With DFT (r2SCAN), we obtain for a B-on-C substitution (next to 3 Si and 1 Sn) in Sn2Si3C4Ge (space group P3m1, No. 156) (1 in 16) (remark: doubtful) a ΔE_sub of -1.27 eV. Calculations on a Zr-on-Y substitution in cubic Laves phase YFe2 (1 in 8) with DFT (PBE) yield a ΔE_sub of -0.60 eV. Calculations on O substituting for N (site 5 of 6) in AlBN2 (space group Cm) (1 in 18) with MACE-MPA-0 (machine-learned potential) (remark: doubtful: it includes the strain energy of another functional's geometry) yield a ΔE_sub of -3.31 eV. With MACE-MPA-0 (machine-learned potential), we obtain for a Cd-on-Al substitution in yttrium monoaluminate (YAlO3) (space group R-3c, No. 167) (1 in 8) a ΔE_sub of 7.81 eV. With PET-OMat-S+D3(BJ) (machine-learned potential), we obtain for an Ag-on-Cu substitution in chalcopyrite copper indium disulfide (space group I-42d, No. 122) (1 in 8) a ΔE_sub of 0.34 eV. Calculations on a Bi-on-Mo substitution (site 2 of 2) in δ-molybdenum mononitride (space group P6_3mc, No. 186) (1 in 16) with DFT (PBEsol) yield a ΔE_sub of 6.61 eV. With PET-MAD-S 1.6 (machine-learned potential), we obtain for a La-on-Hf substitution (site 2 of 2) in Hf2ZrTaSe8 (hafnium zirconium tantalum selenide) (space group P2/m, No. 10) (1 in 4) (remark: doubtful: it includes the strain energy of another functional's geometry) a ΔE_sub of 0.58 eV. With PET-OMAD-S (machine-learned potential), we obtain for Nb substituting for W (site 2 of 2) in W3MoO12 (space group Pmm2) (1 in 6) a ΔE_sub of -0.21 eV. With LAK, we obtain for Cd substituting for Li in LiAuSn2 (space group P-3m1) (1 in 9) (remark: doubtful: it includes the strain energy of another functional's geometry) a ΔE_sub of 0.74 eV. With DFT (PBEsol), we obtain for a P-on-Si substitution (site 4 of 9) in ordered Ge0.5Si4.5C2 (space group Cm, No. 8) (1 in 18) (remark: doubtful: it relaxed to a cell whose proportions differ from the given one's by over 8%) a ΔE_sub of -0.01 eV. With DFT (PBEsol), we obtain for a Pb-on-Y substitution in YSc2N3 (yttrium scandium nitride) (space group Pmmm, No. 47) (1 in 4) a ΔE_sub of 6.10 eV. Calculations on a Cl-on-Se substitution in vanadium(IV) selenide (VSe2) (space group P-3m1, No. 164) (under +1.5% of biaxial strain in the (0001) plane, 1 in 16) with SevenNet-l3i5 (machine-learned potential) (remark: doubtful: it includes the strain energy of another functional's geometry) yield a ΔE_sub of -0.84 eV. With PBE+D3(BJ), we obtain for a Sb-on-W substitution (site 2 of 2) in NbW2MoSe8 (niobium tungsten molybdenum selenide) (space group Pmm2, No. 25) (1 in 4) a ΔE_sub of 3.35 eV. Calculations on a Sn-on-P substitution in cristobalite-like boron orthophosphate (1 in 5) with SevenNet-l3i5 (machine-learned potential) yield a ΔE_sub of 5.46 eV. With PET-OMat-S (machine-learned potential), we obtain for Au substituting for Pt in K2PtC2 (space group P-3m1) (1 in 6) a ΔE_sub of 0.75 eV. With DFT (LDA), we obtain for a Sb-on-S substitution in Ga4Te2SeS (space group P3m1, No. 156) (1 in 4) (remark: doubtful: it includes the strain energy of another functional's geometry) a ΔE_sub of 1.52 eV.